We ran r2SCAN+rVV10 on the reaction SbH* → Sb* + H* (decomposition of an adsorbed fragment; the group's H moves to a surface Ge atom that is bonded to its site) bridging neighbouring atoms of two dimers in one row (Ge and Ge) on 2×1-reconstructed Si(001) surface with its top layer of Ge, otherwise clean (2.36 nm² surface cell) (remark: its k-points omit Γ, so the gap may be too wide) and found that its calculated energy gap of the unreacted thin slab including surface states is 0.69 eV and its calculated thin-slab band gap including surface states at the transition state is 0.56 eV.
When the etch step (*O)2SiF2 + HF(g) + H2O(g) → (*O)SiF3 + *OH + H2O(g) (HF breaking the Si-O back bond, with H2O as the proton's relay; once the site has reacted with 1 HF) on non-crystalline SiO<sub>2</sub> with free OH at an areal density of 1.4 nm⁻² (at the silicon atom that originally has 1.58 and 1.58 Å Si-F bonds and 1.59 and 1.60 Å Si-O bonds, losing the 1.60 Å bond, 1.45 nm² per cell) is calculated with HSE06-D3(BJ)//r2SCAN+rVV10 (remark: one patch of a glass that a learned potential made; one site of one small amorphous model; the surface is metastable, as it has a lower form), the calculated E<sub>gap</sub> (thin slab, incl. surface states, before reaction) is 7.01 eV, the vacuum-aligned HOMO level of the starting slab is -9.08 eV, the slab conduction band minimum (CBM) including surface states, relative to vacuum, before reaction is -2.07 eV, the calculated band gap E<sub>g</sub> of the thin slab after reaction (surface states included, any gas-phase product removed) is 7.09 eV, the highest occupied energy level of the slab relative to vacuum after the reaction step and removal of any gaseous product is -9.07 eV and the bottom of the slab's unoccupied states relative to vacuum at the end of the step, with any evolved gas removed is -1.98 eV.